Computed values

At the DFT-r2SCAN level, the a-Al$_{0.5}$Zn$_{0.5}$O$_{0.76}$N$_{0.33}$/GaN insulator-semiconductor interface (remark: a learned potential made the glass) shows a mass density of the insulator of 3.73 g/cc and a relative permittivity of the insulating film at optical frequencies of 3.44.
According to DFT-r2SCAN, the a-Al$_{0.5}$Y$_{0.5}$O$_{1.09}$N$_{0.27}$/GaN insulator-semiconductor interface (remark: a learned potential made the glass) has a mass density of the insulator of 4.07 g/cc and a relative permittivity of the insulating film at optical frequencies of 3.61.
According to DFT-r2SCAN, the a-P$_2$O$_5$/4H-SiC insulator-semiconductor interface (remark: a learned potential made the glass) has a mass density of the insulator of 1.92 g/cc and a relative permittivity of the insulating film at optical frequencies of 1.99.
At the DFT-r2SCAN level, the a-Al$_2$Ba$_2$O$_5$/GaN insulator-semiconductor interface (remark: a learned potential made the glass) shows a mass density of the insulator of 4.29 g/cc and a relative permittivity of the insulating film at optical frequencies of 2.97.
At the DFT-r2SCAN level, the a-Nb$_{0.7}$Si$_{0.3}$O$_{2.35}$/4H-SiC insulator-semiconductor interface (remark: a learned potential made the glass) shows a mass density of the insulator of 3.04 g/cc and a relative permittivity of the insulating film at optical frequencies of 3.16.
At the DFT-r2SCAN level, amorphous Zn0.6B0.4O1.2 on 4H-SiC (remark: a learned potential made the glass) shows a mass density of the insulator of 3.85 g/cc and a relative permittivity of the insulating film at optical frequencies of 2.88.
According to DFT-r2SCAN, amorphous Al0.6Y0.4O1.5 on GaN (remark: a learned potential made the glass) has a mass density of the insulator of 3.87 g/cc and a relative permittivity of the insulating film at optical frequencies of 3.14.
According to DFT-r2SCAN, the a-Al$_{0.6}$Si$_{0.4}$N$_{1.13}$/GaN insulator-semiconductor interface (remark: a learned potential made the glass) has a mass density of the insulator of 2.85 g/cc and a relative permittivity of the insulating film at optical frequencies of 4.01.